HSE06+D3 gives C<sub>5</sub>H<sub>10</sub>N<sub>10</sub>O<sub>2</sub> (P-1, triclinic) (under 0.5 GPa pressure) (remark: doubtful) an electron band mass of 5.53 m₀. HSE06+D3 gives CO2 (Pbcn) (at 3 GPa) an electron band mass of 0.72 m₀. LAK gives PbCdF<sub>4</sub> (lead cadmium fluoride) (C2/m, monoclinic) (lattice fixed to that of PbCuF<sub>4</sub>) an electron band mass of 0.54 m₀. r2SCAN meta-GGA predicts that delafossite CuInO2 (R-3m) (+3% shear strain between [1-100] and [11-20]) has an electron band mass of 0.51 m₀. HSE06 hybrid DFT predicts that Na2AgTlF6 (R3) (-2% biaxial strain in the (11-20) plane) has an electron band mass of 0.60 m₀. r2SCAN+rVV10 predicts that HgCN<sub>2</sub> (P2<sub>1</sub>/c, monoclinic) (under 2 GPa pressure) (remark: doubtful) has an electron band mass of 1.34 m₀. mBJ predicts that AcCd2BiO6 (R3) (-2.4% biaxial strain in the (0001) plane) has an electron band mass of 0.44 m₀. HISS gives C<sub>3</sub>H<sub>6</sub>N<sub>8</sub> (P-1, triclinic) (+2% equibiaxial strain in (001), other strain components zero) (remark: doubtful) an electron band mass of 3.76 m₀.